Computed values

- Si(100) 2×1 with both atoms of every dimer bearing one Br, etch step (*Si)2(*SiBr)SiBr + Br2(g) → (*Si)(*SiBr)SiBr2 + *SiBr (Br2 breaking the Si-Si back bond), 1.18 nm² cell: r2SCAN+rVV10 Si-Br distance at the transition state (a bond that the reaction forms, shorter of two) 3.10 Å, Si-Br distance at the transition state (a bond that the reaction forms, longer of two) 3.30 Å, Br-Br distance at the transition state (a bond that the reaction breaks) 2.70 Å, Si-Si distance at the transition state (a bond that the reaction breaks) 2.52 Å, lower bound on the transition state's imaginary frequency 163 cm-1
- gaseous TeS2, name: tellurium disulfide: ωB97X-D3(BJ) harmonic wavenumber (mode 1 of 3 in ascending order) 164 cm-1, harmonic wavenumber (mode 2 of 3 in ascending order) 436 cm-1, harmonic wavenumber (mode 3 of 3 in ascending order) 497 cm-1
- m-hafnium dioxide, N_{O}-N_{O}, charge +1, at a 3-fold site of O, C1 symmetry, local vibrational mode: the only one, mainly a stretch of N-N: HSE06 at r2SCAN's lattice (remark: its lab check passed, but had no case like this) harmonic wavenumber 1167 cm-1
- clean RuAl(110) surface after uptake of 12.0 O atoms/nm², removal of one surface atom as Ru(g), 1.00 nm² cell: rev-vdW-DF2//r2SCAN+rVV10 (remark: not checked against measurements; a rebuilt layer, which a real surface needn't reach; an upper bound; r2SCAN+rVV10's magnetism here may be an artefact; this coverage is unstable against its neighbours, or a lower structure was missed) removal energy (at the easiest site found, with any ligands taken from the surface) 7.58 eV
- the gas-phase dissociative ionization e⁻ + MeOH → CH2OH⁺ + H + 2 e⁻, parent molecule: methanol: B2GP-PLYP-D3(BJ)//ωB97X-D3(BJ) (remark: this method's mean absolute error is over its lab check's limit) thermochemical threshold energy at 0 K 11.50 eV
- rock-salt MgO with 1 Be for Mg in 16 formula units, (111) film at +1% biaxial strain, space group Cm, pseudocubic axes a ≤ b ≤ c: GGA-PBEsol (remark: the same calculation in r2SCAN+rVV10 missed its lab check; r2SCAN+rVV10 missed a lab check of how strain shifts anatase's soft mode) soft-mode frequency along a 361 cm-1, soft-mode frequency along b 361 cm-1, soft-mode frequency along c 361 cm-1, soft-mode share of the ionic permittivity along a 0.16, soft-mode share of the ionic permittivity along b 0.16, soft-mode share of the ionic permittivity along c 0.16
- rutile magnesium fluoride (P4₂/mnm), Hf_{Mg}: r2SCAN with HSE06 band edges (remark: spin-orbit coupling matters here, and is left out; less sure for a partly filled d or f shell; the host's gap may be too narrow) transition level above valence band (+1/0) 8.38 eV, transition level below conduction band (+1/0) 1.08 eV, transition level above valence band (0/-1) 8.97 eV, transition level below conduction band (0/-1) 0.49 eV
- Hf-doped wurtzite AlN with Hf on 6.25% of cation sites and charge-compensating vacancies on 2.08% of cation sites, (0001) film at +2% biaxial strain, one quasi-random Al44Hf3N48 cell: DFT-LDA (remark: not checked against measurements) lattice constant a 3.185 Å, lattice constant c 4.882 Å
- TiSi2 (Cmcm), Ti on Si's site, the 4c Si site whose nearest neighbor is Si at 2.51 Å: RPBE + defect scattering theory (remark: not checked against measurements) residual resistivity in the dilute limit (averaged over directions) 73.3 μΩ cm per at.%
- ordered GeSe₀.₇₅S₀.₂₅ (P-1), Bᵢ, an ordered alloy: HSE (remark: a lower state may be missing; a further charge may be stable; this method missed its lab check) highest stable charge 3 e, lowest stable charge -3 e
- amorphous Al₂O₃ with 7.2×10¹⁴ OH/cm², reaction O-H* + Mo(MeCp)(CO)2(NO) → O-Mo(CO)2(NO)* + MeCpH (Mo(MeCp)(CO)2(NO) = dicarbonyl(methylcyclopentadienyl)(nitrosyl)molybdenum) at a full inhibitor layer of acetic acid (bound by AcOH + OH* → C2H3O2* + H2O; 5.4 per nm²), 1.11 nm² cell, gas at 10 Pa: transition-state theory on ωB97M-V//r2SCAN+rVV10 (remark: not checked against measurements; one patch of a glass that a learned potential made; the reference layer relaxed to a lower form; the slab has a lower form; with estimated vibrations) log10 of the rate constant of the reaction from the adsorbed state in s⁻¹ (250 °C) -20.8
- α-quartz SiO2 (P3221), F on O's site next to interstitial H, in its lowest form at each charge: r²SCAN (remark: the pair may not be bound; not checked against measurements) transition level above valence band (0/-2) 6.37 eV, pressure coefficient of the transition level's height above the valence band (0/-2) -28 meV/GPa, pressure coefficient of the transition level's depth below the conduction band (0/-2) 121 meV/GPa
- the gas-phase dissociative ionization e⁻ + Pt(CO)2(CNMe) → Pt(CO)2 + CNMe⁺ + 2 e⁻, CNMe: methyl isocyanide: r2SCAN-D4//ωB97X-D3(BJ) (remark: not checked against measurements) thermochemical threshold energy at 0 K 12.48 eV
- gas-phase reaction P(NEtMe)3 → PH(NEtMe)2 + MeN=CHMe: transition-state theory on PBE0-D3(BJ) (remark: not checked against measurements) log10 of the high-pressure rate constant in s⁻¹ (200 °C) -14.8, log10 of the high-pressure rate constant in s⁻¹ (300 °C) -9.9, log10 of the high-pressure rate constant in s⁻¹ (400 °C) -6.4
- t-Hf₀.₅Zr₀.₅O₂:Al (P42/nmc) with 12.5% Al on the cation sublattice and 3.12% charge-compensating V_O on the O sublattice, clamped to the polar phase's (001) plane at +2% biaxial strain, in its own lowest orientation, one quasi-random Hf14Zr14Al4O62 cell: GGA-PBEsol (remark: the same calculation in r2SCAN+rVV10 missed its lab check; the tetragonal cell is distorted, and is tetragonal only on average) mean static permittivity (at fixed strain) 27.4, static permittivity normal to the film (at fixed strain, with its fourfold axis in the film's plane) 29.3, lowest principal static permittivity (at fixed strain) 21.1, middle principal static permittivity (at fixed strain) 29.5, highest principal static permittivity (at fixed strain) 31.5
- oxygen vacancy in amorphous In–Ga–Zn–O (In:Ga:Zn = 5:1:3), 168-atom sample no. 2, Fermi level at the conduction band minimum, against ½O2: HISS (remark: a learned potential made the glass; not checked against measurements; the highest saddle's energy is only estimated; corrected for the glass's own relaxation) lowest formation energy plus long-range migration barrier (charge +2) 3.83 eV
- unmodified cobalt (0001), ordered monolayer of the carboxylic acid C5H10O2 (R-COOH → RCOO* + ½ H2, R = butyl), 5.44 molecules per nm², 2 per cell: rev-vdW-DF2 (remark: not checked against measurements; uncertain by about 0.2 μB) change in the ferromagnetic slab's spin moment on coating -0.1 μB per molecule
- amorphous In-Ga oxide (In:Ga = 1:5), O atom (bonded to 1 In and 3 Ga; 3.26 Å from the defect) at an O vacancy (charge +2; the missing O was bonded to 3 Ga; nearest metals Ga at 2.0 Å, Ga at 2.2 Å, Ga at 2.3 Å, Ga at 3.2 Å and Ga at 3.9 Å): LAK on r2SCAN geometries (remark: such values missed their lab check; a learned potential made the glass) quadrupole coupling C_Q of ¹⁷O -1.44 MHz
- gaseous Mo(CO)4(PH3)⁻, doublet, anion of: tetracarbonyl(phosphine)molybdenum: ωB97X-D3(BJ) largest C-Mo-P angle 178 degrees
- the gas-phase dissociative ionization e⁻ + Ru(C2Me2)(CO)3 → Ru(CO)3⁺ + MeC≡CMe + 2 e⁻, C2Me2: 2-butyne: r2SCAN-D4//ωB97X-D3(BJ) (remark: not checked against measurements) thermochemical threshold energy at 0 K 9.75 eV
- gas-phase reaction Al(N(CH3)2)2Cp → Al(N(CH3)2)Cp + N(CH3)2: a collision-limit estimate on ωB97M(2)//PBE0-D3(BJ) with Lindemann falloff (remark: not checked against measurements) log10 of an upper bound on the rate constant in s⁻¹ (300 °C, in 100 Pa of N2) -12.5
- the gas-phase ion-pair formation e⁻ + CF3CF=CH2 → CH2CFCF2⁺ + F⁻ + e⁻, parent molecule: 2,3,3,3-tetrafluoropropene: CCSD(T)//ωB97X-D3(BJ) (remark: not checked against measurements) thermochemical threshold energy at 0 K 9.80 eV
- gaseous BI2⁺, singlet, cation of: boron diiodide: ωB97X-D3(BJ) zero-point energy 0.113 eV
- half-Heusler MgPdSb (F-43m): RPBE + Boltzmann transport with electron-phonon scattering (remark: the same calculation in r2SCAN missed its lab check on Hall coefficients for a constant mean free path) ordinary weak-field Hall coefficient at 295 K (negative if electron-like) 1.88 ×10⁻¹⁰ m³/C, phonon-limited Hall mobility at 295 K 15 cm²/(V s)
- gas-phase dissociative ionization e⁻ + InMe(SiMe3) → InMe⁺ + SiMe3 + 2 e⁻: B2GP-PLYP-D3(BJ)//ωB97X-D3(BJ) (remark: not checked against measurements) thermochemical threshold energy at 0 K 8.40 eV
- a-In–Ga–Zn–O with cation ratio In:Ga:Zn = 2:1:1, O atom (neighbours Ga at 1.96 Å (which has 5 O), In at 2.03 Å (5 O), In at 2.18 Å (5 O), In at 2.35 Å (6 O)), defect-free, quenched sample 1, 1 eV broadening, energy scale calibrated to ZnO's measured peak: LAK with a full core hole on r2SCAN geometries (remark: not checked against measurements; a learned potential made the glass) peak cross-section of the O K-edge absorption (1st of 5 peaks) 0.71 Mb, peak cross-section of the O K-edge absorption (2nd of 5 peaks) 0.85 Mb, peak cross-section of the O K-edge absorption (3rd of 5 peaks) 0.82 Mb, peak cross-section of the O K-edge absorption (4th of 5 peaks) 0.67 Mb, peak cross-section of the O K-edge absorption (5th of 5 peaks) 0.47 Mb
- Hf vacancy on the Hf/Si-terminated (101) surface of CuAl₂-type Hf₂Si, ideal cut, lowest-energy termination: r²SCAN (remark: this method missed its lab check on pure metals' adatoms; may include the magnetism of the slab's underside; uses lower magnetic states in which it wasn't relaxed; this ideal face wouldn't be stable in equilibrium; the path runs obliquely to this direction) migration barrier (along [-1-11]) 2.58 eV, activation energy of diffusion, formation plus migration (along [-1-11], stoichiometric crystal at 300 °C) 3.11 eV, migration barrier (across [-1-11]) 2.58 eV, activation energy of diffusion, formation plus migration (across [-1-11], stoichiometric crystal at 300 °C) 3.11 eV
- c-boron nitride, migration of the cobalt interstitial, path: the lowest for long-range travel, charge 0: GGA-PBEsol (remark: a rival form or path lies close; not checked against measurements) lowest principal value of the saddle's elastic dipole less the ground state's orientation average (positive if it expands the crystal) -17.0 eV, middle principal value of the saddle's elastic dipole less the ground state's orientation average (positive if it expands the crystal) -4.8 eV, highest principal value of the saddle's elastic dipole less the ground state's orientation average (positive if it expands the crystal) 15.6 eV
- fcc Rh(111) / 7 atomic planes of Ta-terminated rock-salt TaN(111) / fcc Cu(111) junction, listed from the bottom up, matched at 12:9:13 surface cells, strained by up to 1.2%, each crystal's close-packed rows turned from the last one's by 30° then 14°: r²SCAN (remark: an idealized interface; a layer is distorted or partly rebuilt; a lower structure may exist) interlayer spacing (between the TaN and the upper Cu) 2.20 Å, shortest N-Cu distance (between the TaN and the upper Cu) 3.37 Å, shortest Ta-Cu distance (between the TaN and the upper Cu) 2.45 Å
- bare Cu(111) versus hydroxylated monoclinic ZrO₂(-111), with 4.5 bridging OH per nm², initial uptake of HfCl4 after the inhibitor trimethoxy(propyl)silane (100 Pa; a layer with a one-molecule gap in each cell wherever it stays), precursor at 10 Pa: transition-state theory on rev-vdW-DF2//r2SCAN+rVV10 (no better than guessing on published processes) (remark: this method missed its lab check on sticking probabilities; first steps on ideal surfaces, not a film's selectivity; the limits are for a further step that takes 1 s or no time; this approach missed its lab check on selectivity; uptake on ZrO2 is rough) lower limit of log10 of the uptake rate on Cu(111) over that on ZrO2 (150 °C) -8.8, lower limit of log10 of the uptake rate on Cu(111) over that on ZrO2 (250 °C) -10.2, lower limit of log10 of the uptake rate on Cu(111) over that on ZrO2 (350 °C) -11.1, upper limit of log10 of the uptake rate on Cu(111) over that on ZrO2 (150 °C) 0.0, upper limit of log10 of the uptake rate on Cu(111) over that on ZrO2 (250 °C) 0.0, upper limit of log10 of the uptake rate on Cu(111) over that on ZrO2 (350 °C) -0.1
- InGaZnO₄ in the amorphous state, O atom (bonded to 2 In, 1 Ga and 1 Zn; 3.06 Å from the defect) at an O vacancy (charge 0; the missing O was bonded to 1 In, 1 Ga and 2 Zn; nearest metals Ga at 1.5 Å, Zn at 1.7 Å, In at 2.3 Å, Zn at 2.6 Å and Zn at 3.3 Å): r²SCAN (remark: not checked against measurements; a learned potential made the glass; with the core hole its sign may differ) initial-state O 1s binding-energy shift (relative to its element's mean in the defect-free film) -0.21 eV, initial-state O 1s binding-energy shift (relative to the same atom without the defect) 0.12 eV
- gas-phase reaction RuH2(PF3)4 → RuH(PF3)4 + H: rev-vdW-DF2//PBE0-D3(BJ) (remark: not checked against measurements) reaction enthalpy at 298 K 315.9 kJ/mol